{"formula": "KS2AtO8", "sg": "C2/m", "xc": "HSE", "calculated minimum direct energy gap [eV]": 3.92, "calculated band-gap energy (incl. SOC) [eV]": 4.05, "calculated Eg^dir (with SOC) [eV]": 4.20}
{"formula": "Cs2TlCaCl5", "sg": "P4/mmm", "xc": "HSE", "calculated minimum direct energy gap [eV]": 4.58, "calculated band-gap energy (incl. SOC) [eV]": 4.29, "calculated Eg^dir (with SOC) [eV]": 4.29}
{"formula": "rhombohedral Ce3K3PaSe8", "sg": "R-3m", "xc": "HSE", "calculated minimum direct energy gap [eV]": 1.97}
{"formula": "triclinic NiRb2S4Ti", "sg": "P-1", "xc": "HSE", "calculated minimum direct energy gap [eV]": 2.59}
{"formula": "orthorhombic Br8CrNa5", "sg": "Cmmm", "xc": "HSE", "calculated minimum direct energy gap [eV]": 3.39}
{"formula": "triclinic Cu2C3N3H5I2", "sg": "P-1", "xc": "HSE", "calculated minimum direct energy gap [eV]": 3.37, "calculated band-gap energy (incl. SOC) [eV]": 3.23, "calculated Eg^dir (with SOC) [eV]": 3.28}
{"formula": "C18H11F", "sg": "P21", "xc": "r2SCAN+rVV10", "calculated minimum direct energy gap [eV]": 1.81}
{"formula": "orthorhombic CuNiO4Rb2", "sg": "Fdd2", "xc": "r2SCAN+U", "calculated minimum direct energy gap [eV]": 1.27}
{"formula": "NaAg3ZrTe4", "sg": "P-43m", "xc": "HSE", "calculated minimum direct energy gap [eV]": 2.73, "calculated band-gap energy (incl. SOC) [eV]": 2.22, "calculated Eg^dir (with SOC) [eV]": 2.68}
{"formula": "orthorhombic BaCu2S4Ti", "sg": "I222", "xc": "HSE", "calculated minimum direct energy gap [eV]": 1.70, "calculated band-gap energy (incl. SOC) [eV]": 1.70}
{"formula": "CuZnO(AsO4)", "sg": "Pnnm", "xc": "r²SCAN", "calculated minimum direct energy gap [eV]": 0.76}
{"formula": "monoclinic BeCsH3", "sg": "C2/m", "xc": "HSE", "calculated minimum direct energy gap [eV]": 5.63, "calculated band-gap energy (incl. SOC) [eV]": 5.20}
{"formula": "cubic zirconium oxysulfide", "sg": "P213", "xc": "HSE", "calculated minimum direct energy gap [eV]": 4.24, "calculated band-gap energy (incl. SOC) [eV]": 3.50}
{"formula": "tetragonal AgAt2Tl", "sg": "I4/mcm", "xc": "HSE", "calculated minimum direct energy gap [eV]": 1.59, "calculated band-gap energy (incl. SOC) [eV]": 1.03, "calculated Eg^dir (with SOC) [eV]": 1.03}
{"formula": "Li3Pm2DySe6", "sg": "C2/m", "xc": "HSE", "remark": "4f levels left out", "calculated minimum direct energy gap [eV]": 2.77}
{"formula": "RbPbAuS2", "sg": "Cmme", "xc": "HSE", "calculated minimum direct energy gap [eV]": 1.30, "calculated band-gap energy (incl. SOC) [eV]": 0.66, "calculated Eg^dir (with SOC) [eV]": 0.99}
{"formula": "Cs3TiF8", "sg": "Cmcm", "xc": "r²SCAN", "calculated minimum direct energy gap [eV]": 2.47}
{"formula": "Ga4AlSb5", "sg": "R3m", "xc": "HSE", "calculated minimum direct energy gap [eV]": 0.97, "calculated band-gap energy (incl. SOC) [eV]": 0.74, "calculated Eg^dir (with SOC) [eV]": 0.74, "lab value": "Al0.2Ga0.8Sb (alloy, F-43m): band gap = 0.94 eV (300 K, cast ingot, p-type 8.6e17 to 2.8e18 cm-3, optical)"}
{"formula": "trigonal LiO4PRa", "sg": "P31c", "xc": "HSE", "calculated minimum direct energy gap [eV]": 6.06, "calculated band-gap energy (incl. SOC) [eV]": 6.01, "calculated Eg^dir (with SOC) [eV]": 6.01}
{"formula": "trigonal In2Se6Zn3", "sg": "P3m1", "xc": "r2SCAN+rVV10", "calculated minimum direct energy gap [eV]": 0.05}
{"formula": "tetragonal Nd4O11Re2", "sg": "P42/n", "xc": "HSE", "remark": "4f levels left out", "calculated minimum direct energy gap [eV]": 1.66, "calculated band-gap energy (incl. SOC) [eV]": 1.66, "calculated Eg^dir (with SOC) [eV]": 1.68}
{"formula": "Tl3PaBr7", "sg": "Cm", "xc": "r2SCAN+rVV10", "calculated minimum direct energy gap [eV]": 1.05, "calculated band-gap energy (incl. SOC) [eV]": 0.80}
{"formula": "KLiMgO2", "sg": "C2/m", "xc": "r²SCAN", "calculated minimum direct energy gap [eV]": 4.31}
{"formula": "orthorhombic Fe2NaO12P3Zn", "sg": "P212121", "xc": "r2SCAN+U", "calculated minimum direct energy gap [eV]": 2.79}
{"formula": "monoclinic Ce2Na3S6Ti", "sg": "C2/m", "xc": "HSE", "calculated minimum direct energy gap [eV]": 2.26}
{"formula": "tetragonal BaCs2O4Sn", "sg": "I-4", "xc": "HSE", "calculated minimum direct energy gap [eV]": 4.29, "calculated band-gap energy (incl. SOC) [eV]": 4.19, "calculated Eg^dir (with SOC) [eV]": 4.25}
{"formula": "triclinic C14H15NO", "sg": "P-1", "xc": "HSE", "calculated minimum direct energy gap [eV]": 4.72, "calculated band-gap energy (incl. SOC) [eV]": 4.67}
{"formula": "orthorhombic CoO3RbYb", "sg": "Cmcm", "xc": "HSE", "calculated minimum direct energy gap [eV]": 3.59}
{"formula": "orthorhombic Br4RbTl", "sg": "Pnna", "xc": "r2SCAN+rVV10", "calculated minimum direct energy gap [eV]": 2.13, "calculated band-gap energy (incl. SOC) [eV]": 2.01}
{"formula": "cubic InO6Ra2Sb", "sg": "Fm-3m", "xc": "r²SCAN", "calculated minimum direct energy gap [eV]": 1.23, "calculated band-gap energy (incl. SOC) [eV]": 1.23}
{"formula": "monoclinic C2H2N8O3Pb", "sg": "C2/c", "xc": "HSE", "calculated minimum direct energy gap [eV]": 4.26, "calculated band-gap energy (incl. SOC) [eV]": 4.15, "calculated Eg^dir (with SOC) [eV]": 4.18}
{"formula": "Rb6IF12", "sg": "R-3", "xc": "HSE", "calculated minimum direct energy gap [eV]": 0.11, "calculated band-gap energy (incl. SOC) [eV]": 0.11}